DFT results

When Ru₂CuNi (Pmmm) (+3% biaxial (001) strain at constant perpendicular cell length) is calculated with LDA (VWN), the computed E_g is 0.00 eV.

When Ca5Bi3 (P63/mcm) is calculated with revPBE+D3(BJ), the computed E_g is 0.00 eV.

In the lab, unstrained CrCo2Al (L2_1, Fm-3m) shows a band gap of 0 eV (metallic, no gap). When CrCo₂Al (Fm3̄m) (+2.4% biaxial (001) strain at constant perpendicular cell length) is calculated with DFT-PBEsol, the computed E_g is 0.00 eV.

We ran DFT (LDA) on Pt₅NiGe₂Si₂ (Cm) ((001) biaxial strain, ε = -1%) and found that its computed E_g is 0.00 eV.

We ran GW (G₀W₀@PBE) on Hf₂S₃Se (P3m1) and found that its computed E_g is 1.24 eV.

When La₄Y₂O₉ (C2/m) ((001) biaxial strain, ε = +1.6%) is calculated with DFT-PBEsol, the computed E_g is 3.87 eV.

When Mg₆N₂PSb (P4/mmm) (-3.6% axial strain along [110] at fixed cross-section) is calculated with WC, the computed E_g is 1.08 eV.

When Sb₂GaAs₃ (I4̄m2) (fixed In₂GaAs₃ cell) is calculated with DFT-PBE, the computed E_g is 0.00 eV.

We ran DFT-HSE06 on Rb4PtPdF12 (R-3m) and found that its computed E_g is 3.58 eV.

When Mg₂AuIn (Pmm2) is calculated with DFT-PBE, the computed E_g is 0.00 eV.

We ran DFT-r2SCAN on half-Heusler TiPtGe ((111) biaxial strain, ε = +0.5%) and found that its computed E_g is 1.04 eV.

When tetragonal PbTiO₃ (-1.6% uniaxial deformation along [110]) is calculated with DFT-r2SCAN, the computed E_g is 2.15 eV.

We ran PBE0+D3(BJ)-ATM on Ta₂NbN₃ (R32) and found that its computed E_g is 0.00 eV.

Measurements on ZnSe0.5Te0.5 (alloy, F-43m) find a band gap of 2.12 eV. We ran HSE06@PBE on Zn2SeTe (R3m) and found that its computed E_g is 1.41 eV.

When ScGe2SbS5 (P3m1) is calculated with DFT-r2SCAN, the computed E_g is 0.85 eV.

We ran HSE03 on GeSiO₄ (Cmmm) (+2% biaxial (001) strain at constant perpendicular cell length) and found that its computed E_g is 4.21 eV.

Experimentally, TaAl3 (I4/mmm) at ambient pressure has a band gap of 0 eV (metallic, no gap). We ran SCAN on D022 TaAl₃ (I4/mmm) (pressurized to 8 GPa) and found that its computed E_g is 0.00 eV.

We ran DFT-r2SCAN on an ultrathin sheet of HfSn₃Se₆S₂ (biaxial in-plane strain ε = +1.5%) and found that its computed E_g is 0.69 eV.

When InAl6Sb7 (R3m) is calculated with SCAN, the computed E_g is 0.91 eV.

We ran DFT-HSE06 on K₂PbPBr (Cmmm) (remark: doubtful: the step to a band edge, which was taken from another method's bands, may not hold here) and found that its computed E_g is 0.00 eV.

In experiments on BaTiO3 (P4mm), the band gap is 3.3 eV (tetragonal). We ran GW (G₀W₀@LDA) on tetragonal BaTiO₃ (P4mm) and found that its computed E_g is 3.39 eV.

When NaBiSSe (R3m) is calculated with HSE06@PBE, the computed E_g is 1.89 eV.

When Ga₂AlP₂As (P3m1) is calculated with DFT-r2SCAN, the computed E_g is 1.63 eV.

In the lab, unstrained CdTe (β, F-43m) shows a band gap of 1.44 eV (300 K). We ran B3LYP on zinc-blende CdTe (F-43m) (+2.4% biaxial strain in the (001) plane, other dimensions held) and found that its computed E_g is 1.31 eV.